Calculated properties

r2SCAN run on HgCd5O6 (C2/m), (131) surface, ending in HgCd5O6 over HgCd5O6 finished: tensile surface stress τ averaged over in-plane directions = 2.4 N/m
r2SCAN run on LaTiAsO2 (Cmcm), (001) surface, ending in half a plane of LaAs over O finished: tensile surface stress τ averaged over in-plane directions = 0.0 N/m
r2SCAN run on GdPd₂Ge₂ (I4/mmm), (101) slab, terminated by a half-occupied layer of Gd over Pd finished: tensile surface stress τ averaged over in-plane directions = 0.9 N/m
r2SCAN+U run on Fe7(PO4)6 (P-1), (001) surface, ending in O over FeO finished: tensile surface stress τ averaged over in-plane directions = 1.1 N/m
r2SCAN+rVV10 run on In₂GeTe (I4̄2d), (101) slab, terminated by a half-occupied layer of In over Te finished: tensile surface stress τ averaged over in-plane directions = 0.3 N/m
r2SCAN+rVV10 run on rock-salt PbTe, (111) slab, terminated by a half-occupied layer of Pb over Te finished: tensile surface stress τ averaged over in-plane directions = 0.2 N/m
r2SCAN run on CuSe₂ (Pnnm), (101) slab, terminated by Se over Cu finished: tensile surface stress τ averaged over in-plane directions = 2.0 N/m
r2SCAN run on Zr3CN2 (P-3m1), (10-11) surface, ending in half a plane of Zr over N, Zr and C finished: tensile surface stress τ averaged over in-plane directions = 1.2 N/m
r2SCAN+rVV10 run on rock-salt CsH (Fm3̄m), (110) slab, terminated by a half-occupied layer of CsH over CsH finished: tensile surface stress τ averaged over in-plane directions = 0.1 N/m
r2SCAN run on marcasite-type RuP₂ (Pnnm), (101) slab, terminated by P over Ru finished: tensile surface stress τ averaged over in-plane directions = 0.6 N/m
r2SCAN+U run on K2Co(HPO3)2·2H2O (C2/m), (20-1) surface, ending in K over O finished: tensile surface stress τ averaged over in-plane directions = -0.1 N/m
r2SCAN run on MnVO₃-II, (120) slab, terminated by O (out of MnO₂) over O, MnO (out of MnO₂) and 2 V finished: tensile surface stress τ averaged over in-plane directions = 0.2 N/m
r2SCAN run on Y₂Fe₂Si₂C (C2/m), (201̄) slab, terminated by Si over Fe finished: tensile surface stress τ averaged over in-plane directions = 0.3 N/m
r2SCAN run on hollandite-type AgMn₄O₈, (110) slab, terminated by a half-occupied layer of Ag over O finished: tensile surface stress τ averaged over in-plane directions = -0.2 N/m
r2SCAN run on BaLa₂ZnS₅ (I4/mcm), (101) slab, terminated by a half-occupied layer of S over S and La finished: tensile surface stress τ averaged over in-plane directions = 0.1 N/m
r2SCAN run on TiV2N (P4/nmm), (100) surface, ending in TiV2N over TiV2N finished: tensile surface stress τ averaged over in-plane directions = 1.4 N/m
r2SCAN run on Ca3Ni7B2 (R-3m), (0001) surface, ending in half a plane of Ni over Ca finished: tensile surface stress τ averaged over in-plane directions = 2.0 N/m
r2SCAN+rVV10 run on InAsS (P2₁/m), (001) slab, terminated by S over In finished: tensile surface stress τ averaged over in-plane directions = 2.6 N/m
r2SCAN run on YZrAs₂ (R3̄m), (0001) slab, terminated by a half-occupied layer of Y over As finished: tensile surface stress τ averaged over in-plane directions = 0.6 N/m
r2SCAN run on EuZnSi (P63/mmc), (10-10) surface, ending in half a plane of Eu over ZnSi finished: tensile surface stress τ averaged over in-plane directions = -0.2 N/m
r2SCAN+rVV10 run on Hg₃CdSe₄ (Pmn2₁), (110) slab, terminated by CdSe over HgSe finished: tensile surface stress τ averaged over in-plane directions = 0.3 N/m
r2SCAN run on Pd₃Te₂ (R32), (101̄1) slab, terminated by PdTe over Pd finished: tensile surface stress τ averaged over in-plane directions = 0.9 N/m
r2SCAN run on CuAl (Pmma), (001) surface, ending in Cu over Al finished: tensile surface stress τ averaged over in-plane directions = 2.1 N/m
r2SCAN run on Ba₂Mg₁₇ (R3̄m), (101̄1) slab, terminated by a half-occupied layer of Mg over BaMg₂ finished: tensile surface stress τ averaged over in-plane directions = 0.2 N/m